First-principles data

With PBEsol on HSE06 geometries, we obtain for Cu_i in monoclinic hafnia (spin-1/2 center with charge +2 and approximate inversion symmetry (Ci)) a total net spin on copper atoms of 0.51 electrons, a total net spin on hafnium atoms of 0.00 electrons and a total net spin on oxygen atoms of 0.49 electrons.
Calculations on Cu on Sn's site in rutile SnO2 (P42/mnm) (in its lowest form at each charge) with HSE06 (remark: the spin is unsure; not checked against measurements) yield a (0/-1) charge transition level above the VBM of 0.75 eV, a dε(0/-1)/dP, referenced to the VBM of -2 meV/GPa and a ∂(E_CBM − ε(0/-1))/∂P of 57 meV/GPa.
With LDA on r2SCAN+rVV10 geometries, we obtain for an M-phase (P21/c) ZrO2 (111) film with 3 layers of metal ions and vacuum on both sides (no adsorbates) (remark: not checked against measurements) a specific surface energy (mean of both faces) of 1.5 J m⁻², a ΔE_tot w.r.t. the bulk P21/c phase of 772.0 meV per cation and an abs(E_vac(top face) − E_vac(bottom face)) of 0.00 eV.
With RPBE, we obtain for an ordered alloy with Ga substituting for 1 of 16 Si atoms in silicon (Fd-3m, #227) (Si15Ga (F-43m), uncharged cell, pure shear stress on (111) along [11-2], other stresses zero) (remark: not checked against measurements; earlier instabilities weren't tested) an ideal shear strength (first maximum of the true stress) of 7.03 GPa, an engineering shear strain at peak shear stress of 31.5 % and a relative change in theoretical shear strength compared with the undoped material of -10.0 %.
With HSE06, we obtain for chlorine substituting for oxygen in amorphous indium zinc oxide with In:Zn = 1:2 (EF = EC, relative to ½Cl2 and ½O2, O site bonded in the pristine host to Zn at 1.92, 1.99 and 2.08 Å and In at 2.10 Å) (remark: a learned potential made the glass; not checked against measurements; one site in one model; the ion has left its site, so it's more like an interstitial near a neutral vacancy; in a larger cell the conduction band may take its electrons) a formation energy in charge state -1 of 4.34 eV.
Calculations on an isolated K⁰–As⁰ atom pair (lowest electronic state found, classical scattering, repulsive part of the potential, vs. center-of-mass energy) with scalar-relativistic LDA (remark: not checked against measurements) yield a transport cross section at 100 eV of 3.84 Å², a transport cross section at 300 eV of 2.26 Å², a transport cross section at 1000 eV of 1.10 Å² and a transport cross section at 3000 eV of 0.541 Å².
With transition-state theory on rev-vdW-DF2//r2SCAN+rVV10 (no better than guessing on published processes), we obtain for the initial uptake of Hf(NO3)4 after the inhibitor acetylacetone (enol) (100 Pa; a full layer wherever it stays) on bare W(110) surface versus an amorphous Si3N4 surface with 4.3 NH2 per nm² and 4.3 NH per nm² (gas-phase precursor at a pressure of 10 Pa) (remark: this method missed its lab check on sticking probabilities; first steps on ideal surfaces, not a film's selectivity; one patch of a glass that a learned potential made; the limits are for a further step that takes 1 s or no time; the slab has a lower form; this approach missed its lab check on selectivity; uptake on Si3N4 may be too high; uptake on W(110) may be too high) a log10 uptake-rate ratio, W(110) over Si3N4, at 150 °C (lower bound) of 0.0 and an upper limit of the log10 uptake-rate ratio W(110)/Si3N4 at 150 °C of 1.6.
With r2SCAN+rVV10//rev-vdW-DF2, we obtain for the step H2O* + I* → HI* + OH* on Mo3Si(110) with Si termination (remark: the same calculation in rev-vdW-DF2 missed its lab check) an activation energy relative to the separately adsorbed reactants of 0.86 eV.
Calculations on SiCl3N(CH3)2* → N(CH3)2* + SiCl3* on Si-terminated C54-TiSi2(111) with harmonic transition-state theory on RPBE//rev-vdW-DF2 (remark: only an estimate, as no saddle converged; the reactant is unbound in this method, so this means little) yield a log10 of the forward rate constant in s⁻¹ at 200 °C of -5.3, a log10 of the forward rate constant in s⁻¹ at 300 °C of -2.3 and a log10 of the forward rate constant in s⁻¹ at 400 °C of -0.2.
With LAK on r2SCAN geometries, we obtain for a Zn atom (bonded to 4 O; 2.52 Å from the defect) at an O vacancy holding two H (charge +2; as one H on metal and a hydroxyl; the missing O was bonded to 1 Ga and 3 Zn; nearest metals Ga at 1.8 Å, Zn at 2.1 Å, Zn at 2.3 Å, Zn at 2.8 Å and Zn at 3.3 Å) in amorphous In-Ga-Zn oxide (In:Ga:Zn = 1:3:6) (remark: such values missed their lab check; a learned potential made the glass; the structure isn't a minimum in HSE06) a nuclear quadrupole coupling constant C_Q of ⁶⁷Zn of 30.7 MHz.
With rev-vdW-DF2, we obtain for an ordered monolayer of the phosphonic acid C8H19O3P (R-PO(OH)2 → RPO3H* + ½ H2, R = octyl) on pristine Mo(110) (coverage 4.09 molecules nm⁻², 2 per surface cell) (remark: not checked against measurements) a monolayer formation energy per molecule from the uncoated substrate and the vapor (negative values favorable) of -3.33 eV, a reaction energy per unit area relative to the uncoated surface and gas-phase molecules (negative = favorable) of -13.6 eV/nm² and a surface work function prior to functionalisation of 4.83 eV.
With HSE06 on r2SCAN geometries, we obtain for an O atom (neighbours Ga at 1.86 Å (which has 4 O), Zn at 1.93 Å (4 O), In at 2.28 Å (5 O), In at 2.63 Å (4 O); 2.73 Å from the defect) at an O vacancy (charge 0; the missing O was bonded to 2 In and 2 Zn; nearest metals In at 1.8 Å, In at 2.2 Å, Zn at 2.4 Å, Zn at 3.0 Å and Zn at 3.4 Å) in amorphous In-Ga-Zn oxide (In:Ga:Zn = 1:1:4) (remark: such values missed their lab check; a learned potential made the glass; it may ionize in a larger cell) a ¹⁷O quadrupole coupling constant (C_Q) of 3.93 MHz and an asymmetry parameter η of the electric field gradient tensor of 0.77.
Calculations on the addition WO2Cl2(g) + HCHO(g) → W(HCOO)(OH)Cl2(g) with r2SCAN-D4//ωB97X-D3(BJ) (remark: not checked against measurements; strong spin-orbit coupling is left out) yield a ΔHTS (298 K, singlet, step 2 of 2, vs. separated reactants) of 176.8 kJ mol⁻¹.
Calculations on hcp Ru(10-12) with a flat, clean surface (cut with its top layer 0.53 Å above the next, primitive surface cell) with r2SCAN + Boltzmann transport (remark: this method missed its lab check) yield a 1 − p, with p the Fuchs specularity parameter (0 for specular reflection) of 0.770, a current-direction-averaged slope of film resistivity versus inverse thickness per surface, thick-film limit of 7.65 μΩ cm nm, a (ρ_film − ρ0)·t/2 for a thick film with two identical surfaces, j ∥ [1-210] of 3.87 μΩ cm nm, a (ρ_film − ρ0)·t/2 for a thick film with two identical surfaces, j ∥ [10-1-1] of 11.44 μΩ cm nm, an unrelaxed 1 − p, with p the Fuchs specularity parameter (0 for specular reflection) of 0.720 and a thickness-normalised excess resistivity Δρ·d for one surface of a thick film, 100% diffuse scattering of 9.94 μΩ cm nm.
Calculations on the gas-phase dissociative ionization e⁻ + RuMe4 → RuMe3 + CH3⁺ + 2 e⁻ with ωB97M-V//ωB97X-D3(BJ) (remark: not checked against measurements) yield a thermochemical reaction threshold ΔE(0 K) of 12.29 eV.
With LAK on r2SCAN geometries, we obtain for an O atom (neighbours Zn at 2.00 Å (which has 5 O), In at 2.10 Å (4 O), In at 2.30 Å (5 O), In at 2.31 Å (5 O); 2.6 Å from the defect) at an O vacancy (charge 0; the missing O was bonded to 1 In, 1 Ga and 1 Zn; nearest metals Ga at 1.6 Å, Zn at 1.7 Å, In at 2.3 Å, In at 3.0 Å and Zn at 3.1 Å) in a-In–Ga–Zn–O with cation ratio In:Ga:Zn = 4:2:3 (remark: such values missed their lab check; a learned potential made the glass) a ¹⁷O quadrupole coupling constant (C_Q) of -3.16 MHz and an asymmetry parameter η of the electric field gradient tensor of 0.33.
With DD-PBE0, we obtain for oxygen vacancy (V_O) in amorphous indium gallium zinc oxide with In:Ga:Zn = 2:1:1 (mean over sites, EF = E_CBM, vs. ½O2) (remark: a learned potential made the glass; not checked against measurements; some of its traps are shallow in r2SCAN, and may ionise in a larger cell) a formation energy in charge state 0 of 3.49 eV.
Calculations on the gas-phase reaction Al2Cl6 → 2 AlCl3 with PBE0-D3(BJ) yield an enthalpy of dissociation at 298 K of 134.5 kJ mol⁻¹ and a ΔS(298 K, 1 bar) for the reaction of 169 J/(mol K).
Calculations on anatase TiO2:B,Ta (1 B and 1 Ta at Ti sites, 8-formula-unit cell) (lowest in energy of the arrangements tried, cell shape and volume relaxed, space group P1, parent anatase cell axes with a ≤ b) with LDA (remark: not checked against measurements; the cell is polar, so this may be a frozen ferroelectric's response; includes local shifts around the defects) yield an ionic polarization P_ion (nominal charges) of 21.8 μC/cm².
With r2SCAN+rVV10, we obtain for AlMeCl2 adsorbed on α-cristobalite SiO2(101) with 4.9 single silanols per nm² (coverage 0.61 per nm², intact) a min. d(Al–O), adsorbate Al to surface O of 1.89 Å, a closest H···Cl hydrogen-bonding contact, surface O-H as donor of 2.27 Å, a largest change in Al-Cl bond length on adsorption of 0.088 Å, a largest change in Al-C bond length on adsorption of 0.003 Å and a largest change in C-H bond length on adsorption of 0.003 Å.
Calculations on an O atom (neighbours Ga at 1.82 Å (which has 4 O), In at 2.11 Å (5 O), Zn at 2.18 Å (4 O), In at 2.22 Å (6 O); 1.58 Å from the defect) at an O vacancy (charge +2; the missing O was bonded to 1 In, 2 Ga and 1 Zn; nearest metals Zn at 2.0 Å, In at 2.1 Å, Ga at 2.2 Å, Ga at 2.3 Å and In at 3.7 Å) in amorphous In-Ga-Zn oxide (In:Ga:Zn = 3:1:2) with r2SCAN with a full core hole (remark: such values missed their lab check; a learned potential made the glass; includes a lasting rearrangement of the glass) yield an O K-edge absorption onset shift relative to the same atom without the defect of -0.32 eV and a shift in the center of gravity of the O K-edge absorption relative to the same atom without the defect of -0.06 eV.
With transition-state theory on r2SCAN+rVV10, we obtain for the reaction SiHCl(g) + H* → SiH2Cl* (insertion in a surface bond) at a surface C atom at a step's edge on stepped H-terminated 4H-SiC(0001) surface with bilayer-high steps (surface supercell of 2.62 nm²) (remark: not checked against measurements) a lg(r/s⁻¹) per free surface site, gas → TS, 1 Torr, 1100 °C of -1.0, a lg(r/s⁻¹) per free surface site, gas → TS, 1 Torr, 1350 °C of -0.4, a lg(r/s⁻¹) per free surface site, gas → TS, 1 Torr, 1600 °C of 0.1, a log10 of the rate coefficient in s⁻¹ for crossing the barrier out of the adsorbed state at 1100 °C of 7.5, a log10 of the rate coefficient in s⁻¹ for crossing the barrier out of the adsorbed state at 1350 °C of 8.3 and a log10 of the rate coefficient in s⁻¹ for crossing the barrier out of the adsorbed state at 1600 °C of 8.9.
Calculations on EtOH adsorbed on β-Si3N4(0001) with 6.0 NH2 and 6.0 NH per nm² (molecular adsorption, coverage 0.67 nm⁻²) with r2SCAN+rVV10 yield a length of the shortest O-H···N H-bond, measured from the adsorbate H atom to the acceptor of 1.86 Å, a largest change in O-H bond length on adsorption of 0.028 Å and a largest C-C bond length change upon adsorption of 0.010 Å.
Calculations on C_i in calcium fluoride (Fm-3m, #225) with HSE06 (remark: a lower state may be missing; the host's gap may be too narrow; this method missed its lab check) yield a (+2/+1) charge transition level above the VBM of 3.78 eV, a (+2/+1) charge transition level below the CBM of 5.66 eV, a (+1/0) charge transition level above the VBM of 4.81 eV, a (+1/0) charge transition level below the CBM of 4.63 eV, a (0/-1) charge transition level above the VBM of 6.80 eV and a (0/-1) charge transition level below the CBM of 2.64 eV.